At the LAK on r2SCAN geometries level, cubic SiC (3C, F-43m) with 3.7% of the carbon atoms replaced by nitrogen (1.8×10²¹ cm⁻³) (periodic dopants in charge state q = 0, undoped lattice parameters from r2SCAN, w/o SOC) (remark: not checked against measurements) shows a folding-corrected band slope dE/dk at the Fermi surface relative to the undoped band's of 0.99, a spectral weight of the unfolded band at the Fermi surface of 95 %, a N band character at EF of 2.8 % and a projection of the pristine host band onto the atom the dopant replaces, at the Fermi surface of 1.1 %. According to r²SCAN, ZnO (P63mc) with Be on 2.78% of the Zn sites (1.2×10²¹ cm⁻³) (periodic array of neutral dopants, at the undoped r2SCAN lattice, no spin-orbit coupling) (remark: not checked against measurements) has a relative conduction band velocity at EF assuming one electron per dopant (doped over undoped, with the dopant-array band-folding correction) of 0.99, a spectral weight of the unfolded conduction band at the hypothetical EF for n = N_dopant of 98 %, a projection of the conduction band onto Be atoms at the Fermi energy for one electron per dopant atom of 0.4 % and a host CB weight on the substitution site before doping (at EF for one electron per dopant) of 1.2 %. At the TASK on r2SCAN geometries level, ZnO (space group P63mc) doped with 1.2×10²¹ cm⁻³ In (2.78% of the Zn sublattice) (periodic dopants in charge state q = 0, undoped lattice parameters from r2SCAN, w/o SOC) (remark: not checked against measurements) shows a folding-corrected band slope dE/dk at the Fermi surface relative to the undoped band's of 0.98, a spectral weight of the unfolded band at the Fermi surface of 90 %, an In band character at EF of 9.2 % and a projection of the pristine host band onto the atom the dopant replaces, at the Fermi surface of 1.2 %. At the r²SCAN level, Bi-doped Si (Fd-3m, 9.2×10²⁰ cm⁻³, 1.85 at.% substitutional Bi) (periodic dopants in charge state q = 0, undoped lattice parameters from r2SCAN, w/o SOC) (remark: not checked against measurements) shows a folding-corrected band slope dE/dk at the Fermi surface relative to the undoped band's of 0.99, a spectral weight of the unfolded band at the Fermi surface of 94 %, a Bi band character at EF of 5.2 % and a projection of the pristine host band onto the atom the dopant replaces, at the Fermi surface of 1.9 %. At the r²SCAN level, bulk SiGe (F-43m) in which 1.56% of the silicon sites are occupied by aluminum (impurity density 3.7×10²⁰ cm⁻³) (atomically ordered alloy, neutral dopants on a regular lattice, r2SCAN cell of the dopant-free crystal, SOC off) (remark: not checked against measurements) shows a folding-corrected band slope dE/dk at the Fermi surface relative to the undoped band's of 0.98, a spectral weight of the unfolded band at the Fermi surface of 94 %, an Al band character at EF of 1.6 % and a projection of the pristine host band onto the atom the dopant replaces, at the Fermi surface of 0.6 %. According to HSE06 on r2SCAN geometries, ZnO (space group P63mc) doped with 2.6×10²¹ cm⁻³ Zr (6.25% of the Zn sublattice) (periodic dopants in charge state q = 0, undoped lattice parameters from r2SCAN, w/o SOC) (remark: not checked against measurements) has a folding-corrected band slope dE/dk at the Fermi surface relative to the undoped band's of 1.01, a spectral weight of the unfolded band at the Fermi surface of 88 %, a Zr band character at EF of 4.4 % and a projection of the pristine host band onto the atom the dopant replaces, at the Fermi surface of 2.6 %. At the LAK on r2SCAN geometries level, heavily antimony-doped silicon (Fd-3m, 3.12% of sites substituted, 1.5×10²¹ cm⁻³) (periodic dopants in charge state q = 0, undoped lattice parameters from r2SCAN, w/o SOC) (remark: not checked against measurements) shows a folding-corrected band slope dE/dk at the Fermi surface relative to the undoped band's of 1, a spectral weight of the unfolded band at the Fermi surface of 98 %, a Sb band character at EF of 8.5 % and a projection of the pristine host band onto the atom the dopant replaces, at the Fermi surface of 3.1 %. According to HSE06 on r2SCAN geometries, InAs (F-43m) with C on 3.7% of the As sites (6.6×10²⁰ cm⁻³) (periodic array of neutral dopants, at the undoped r2SCAN+rVV10 lattice, no spin-orbit coupling) (remark: not checked against measurements) has a folding-corrected band slope dE/dk at the Fermi surface relative to the undoped band's of 0.98, a spectral weight of the unfolded band at the Fermi surface of 98 %, a C band character at EF of 2.0 % and a projection of the pristine host band onto the atom the dopant replaces, at the Fermi surface of 2.7 %. According to HSE06 on r2SCAN geometries, the F-43m phase of SiGe with Tl-for-Ge substitution at 6.25% of the Ge positions (doping level 1.5×10²¹ cm⁻³) (atomically ordered alloy, neutral dopants on a regular lattice, r2SCAN cell of the dopant-free crystal, SOC off) (remark: not checked against measurements; the mass is rough, as the band is strongly mixed) has a folding-corrected band slope dE/dk at the Fermi surface relative to the undoped band's of 1.01. According to HSE06 on r2SCAN geometries, InGaZnO4 (R3m) with Sc on 25% of the Ga sites (3.1×10²¹ cm⁻³) (crystal with Ga and Zn in separate layers, periodic array of neutral dopants, at the undoped r2SCAN lattice, no spin-orbit coupling) (remark: not checked against measurements) has a relative conduction band velocity at EF assuming one electron per dopant (doped over undoped, with the dopant-array band-folding correction) of 1.02, a spectral weight of the unfolded conduction band at the hypothetical EF for n = N_dopant of 93 %, a projection of the conduction band onto Sc atoms at the Fermi energy for one electron per dopant atom of 1.3 % and a host CB weight on the substitution site before doping (at EF for one electron per dopant) of 4.3 %. At the r²SCAN level, InGaZnO4 (R3m) with Al on 11.1% of the In sites (1.4×10²¹ cm⁻³) (crystal with Ga and Zn in separate layers, periodic array of neutral dopants, at the undoped r2SCAN lattice, no spin-orbit coupling) (remark: not checked against measurements) shows a relative conduction band velocity at EF assuming one electron per dopant (doped over undoped, with the dopant-array band-folding correction) of 0.98, a spectral weight of the unfolded conduction band at the hypothetical EF for n = N_dopant of 98 %, a projection of the conduction band onto Al atoms at the Fermi energy for one electron per dopant atom of 0.6 % and a host CB weight on the substitution site before doping (at EF for one electron per dopant) of 3.0 %. According to TASK on r2SCAN geometries, Si3Ge (P-4m2) doped with aluminum to 3.8×10²⁰ cm⁻³ (1.04% of the silicon sites) (ordered alloy, periodic array of neutral dopants, site beside 2 Si and 2 Ge, at the undoped r2SCAN lattice, site symmetry mm2, no spin-orbit coupling) (remark: not checked against measurements; another form is close in energy, and other methods may prefer it) has a folding-corrected band slope dE/dk at the Fermi surface relative to the undoped band's of 0.97, a spectral weight of the unfolded band at the Fermi surface of 92 %, an Al band character at EF of 2.0 % and a projection of the pristine host band onto the atom the dopant replaces, at the Fermi surface of 0.7 %. According to r²SCAN, Al-doped ZnO (P63mc, 1.39% of Zn sites substituted, 5.9×10²⁰ cm⁻³) (periodic dopants in charge state q = 0, undoped lattice parameters from r2SCAN, w/o SOC) (remark: not checked against measurements) has a folding-corrected band slope dE/dk at the Fermi surface relative to the undoped band's of 1, a spectral weight of the unfolded band at the Fermi surface of 99 %, an Al band character at EF of 0.3 % and a projection of the pristine host band onto the atom the dopant replaces, at the Fermi surface of 0.6 %. At the r²SCAN level, bulk SnO2 (P42/mnm) in which Ta substitutes for 4.17 mol% of the Sn (dopant density 1.1×10²¹ cm⁻³) (periodic dopants in charge state q = 0, undoped lattice parameters from r2SCAN, w/o SOC) (remark: not checked against measurements) shows a folding-corrected band slope dE/dk at the Fermi surface relative to the undoped band's of 0.96, a spectral weight of the unfolded band at the Fermi surface of 97 %, a Ta band character at EF of 0.7 % and a projection of the pristine host band onto the atom the dopant replaces, at the Fermi surface of 2.2 %. According to r²SCAN, Mg-substituted InGaZnO4 (R3m, 11.1% of the Zn sublattice, 1.4×10²¹ cm⁻³) (crystalline, Ga and Zn in distinct layers, ordered neutral dopants, lattice constants fixed at pristine r2SCAN values, SOC neglected) (remark: not checked against measurements) has a relative conduction band velocity at EF assuming one electron per dopant (doped over undoped, with the dopant-array band-folding correction) of 0.99, a spectral weight of the unfolded conduction band at the hypothetical EF for n = N_dopant of 100 %, a projection of the conduction band onto Mg atoms at the Fermi energy for one electron per dopant atom of 0.2 % and a host CB weight on the substitution site before doping (at EF for one electron per dopant) of 0.8 %. At the TASK on r2SCAN geometries level, zirconium-doped β-Ga2O3 (C2/m) at a doping level of 9.5×10²⁰ cm⁻³ (2.5% of the gallium sites) (periodically repeated neutral dopants, site with 6 O neighbors, r2SCAN lattice constants of the pristine host, no SOC) (remark: not checked against measurements) shows a folding-corrected band slope dE/dk at the Fermi surface relative to the undoped band's of 0.97, a spectral weight of the unfolded band at the Fermi surface of 95 %, a Zr band character at EF of 2.1 % and a projection of the pristine host band onto the atom the dopant replaces, at the Fermi surface of 1.3 %.